Computed values

| crystal | case | method | remark | result |
|---|---|---|---|---|
| polar orthorhombic HfO₂ with Ti substituting for 12.5% of the cations | (111) film at 0% biaxial strain, one quasi-random Hf28Ti4O64 cell, single domain, axis 1 the long one and 3 along the polarization as counted from fluorite | r2SCAN+rVV10 | not checked against measurements | 33 component of the piezoelectric stress tensor e -1.88 C/m2; 31 component of the piezoelectric stress tensor e -3.01 C/m2; 32 component of the piezoelectric stress tensor e -2.12 C/m2; 15 component of the piezoelectric stress tensor e -0.52 C/m2; 24 component of the piezoelectric stress tensor e 0.68 C/m2 |
| unsupported (011) nanosheet comprising 8 cationic layers of orthorhombic Pca21-ZrO₂ | polar axis c, with 1 NH3 taken up on each face per 38 Å² cell | r2SCAN+rVV10 | not checked against measurements; includes the effect of the field from its faces' net charge; it may have no barrier to the lower form; rough, as the bare film leaves this phase; only metastable | energy of adsorption on the initially bare film, per NH₃ (negative when energetically favoured) -0.431 eV |